## dissociation step *Mo(CH₂CHCHCH₂)₃ → *Mo(CH₂CHCHCH₂)₂ + *CH₂CHCHCH₂ on the (110) facet of Mo
harmonic transition-state theory on r2SCAN+rVV10//rev-vdW-DF2 results
remark: the same calculation in rev-vdW-DF2 missed its lab check on barriers; the barrier may be far too high, as the path may not begin at the reactant's lowest pose; no saddle, as the path falls straight to the products
decadic logarithm of the forward rate coefficient in s⁻¹ at 200 °C: 1.7
decadic logarithm of the forward rate coefficient in s⁻¹ at 300 °C: 3.5
decadic logarithm of the forward rate coefficient in s⁻¹ at 400 °C: 4.7
base-10 logarithm of the per-site reverse rate constant in s⁻¹ at 300 °C and unit coverages: -5.2
reactive sticking coefficient at 300 °C (log10): 0.0

## elementary step Ru(CH₃C(CH)C(CH₂)CH₃)(ads) → Ru(ads) + CH₃C(CH)C(CH₂)CH₃(ads) on the Ru(101̄1) surface
harmonic transition-state theory on optB88-vdW//rev-vdW-DF2 results
remark: the same calculation in rev-vdW-DF2 missed its lab check on barriers
decadic logarithm of the forward rate coefficient in s⁻¹ at 200 °C: 8.4
decadic logarithm of the forward rate coefficient in s⁻¹ at 300 °C: 9.1
decadic logarithm of the forward rate coefficient in s⁻¹ at 400 °C: 9.6
base-10 logarithm of the per-site reverse rate constant in s⁻¹ at 300 °C and unit coverages: 7.1

## reaction Ti(CH3NCH2)(N(CH3)2)* → Ti(N(CH3)2)* + CH3NCH2* on Al-terminated γ-TiAl(110)
harmonic transition-state theory on rev-vdW-DF2 results
remark: this method missed its lab check on barriers
decadic logarithm of the forward rate coefficient in s⁻¹ at 200 °C: -5.6
decadic logarithm of the forward rate coefficient in s⁻¹ at 300 °C: -2.3
decadic logarithm of the forward rate coefficient in s⁻¹ at 400 °C: -0.1
base-10 logarithm of the per-site reverse rate constant in s⁻¹ at 300 °C and unit coverages: 7.4

## H₂* → 2 H* on CO-precovered Ir(111) (5.8 CO/nm²), 1.03 nm² cell
harmonic transition-state theory on optB88-vdW//rev-vdW-DF2 results
remark: the same calculation in rev-vdW-DF2 missed its lab check on clean surfaces' barriers; the saddle is mainly another motion than the bond's breaking
decadic logarithm of the forward rate coefficient in s⁻¹ at 200 °C: 10.4
decadic logarithm of the forward rate coefficient in s⁻¹ at 300 °C: 10.7
decadic logarithm of the forward rate coefficient in s⁻¹ at 400 °C: 10.9
base-10 logarithm of the per-site reverse rate constant in s⁻¹ at 300 °C and unit coverages: 7.6
log10 of the reactive uptake coefficient at 300 °C, excluding site blocking by the layer: -1.2